DFT results

Ca4Ag3Zn (space group Pmm2)
functional: DFT (r2SCAN)
volume per atom: 26.6 A^3/atom

orthorhombic perovskite barium plutonate
functional: DFT (r2SCAN)
remark: the magnetic order is undecided
net magnetic moment μ: 0.80 μB/atom

monoclinic Cu2CdSnTe2S2 (space group C2, monoclinic)
functional: hybrid DFT (HSE06)
calculated minimum vertical gap between the valence and conduction bands: 0.91 eV
calculated band gap including spin-orbit coupling: 0.80 eV

Bi2GeSe4 (space group R3m)
functional: r2SCAN+D4
formation enthalpy: -0.34 eV/atom

(041)-oriented monoclinic Ag8In7IrTe8Se8 surface (space group C2, monoclinic)
functional: r2SCAN+rVV10
γ_surf: 0.45 J/m2

monoclinic TiS3 (titanium trisulfide) (space group P21/m, monoclinic)
functional: optB86b-vdW
formation enthalpy: -1.09 eV/atom

ScNi12Sn3 (space group P4/mmm)
functional: DFT (r2SCAN)
volume per atom: 12.5 A^3/atom

(21-30)-oriented hexagonal Ti3Se4 surface (space group P63/m, hexagonal)
functional: DFT (r2SCAN)
vacuum work function: 4.74 eV